Compound & Space group & System & Theory & Widening of HSE06's gap by G0W0 [eV] \\
\hline
Cs3SbS2F4 & P1 & start: HSE06 & derived from G₀W₀@HSE06 & 1.72 \\
CaHN & Pnma & start: HSE06 & derived from G₀W₀@HSE06 & 1.19 \\